Computed values

According to DFT (r2SCAN), the 11 non-hydroxyl O atoms (those within 4 Å of the defect) at interstitial H (charge +1; as a hydroxyl; nearest metals Zn at 2.4 Å, Zn at 2.5 Å, Zn at 2.5 Å, In at 2.7 Å and Ga at 2.9 Å) in amorphous InGaZnO4 (remark: not checked against measurements; a learned potential made the glass; without the cell's charged background, about 0.2 eV higher per unit of positive charge) has a mean initial-state O 1s core-level shift (CLS) in binding energy vs. the same atoms without the defect of 0.13 eV.